First-principles data

[DFT (r2SCAN)] AgZn2AlTe4 [I-42m], (001) surface: surface energy = 0.36 J/m2